DFT results

monoclinic Bi$_2$Gd$_3$O$_8$ in #8 was studied in r2SCAN meta-GGA, where its net magnetic moment μ equals 0.00 μB/atom. Within r²SCAN and r²SCAN+rVV10, Zn2AuGaTe4 in I-42m is found to have a largest linear electro-optic coefficient of 6.58 pm/V, a largest EO figure of merit n³r of 220 pm/V and a maximum n³r/ε with ε along the applied field of 17.0 pm/V. Mg6SiO8 in Fm-3m was studied in r2SCAN meta-GGA, where its Mg-projected mean phonon frequency equals 355 1/cm, its Si-projected mean phonon frequency equals 497 1/cm and its O-projected mean phonon frequency equals 491 1/cm. Within r2SCAN meta-GGA, In2RhS4 in Imma (at 600 K) is found to have a cubic anharmonic force as a percentage of the harmonic force at classical thermal displacements of 27, a percentage of the inverse lifetime of heat-carrying phonons due to four-phonon collisions of 10 and a percent of lattice heat conduction due to interband phonon tunneling of 13.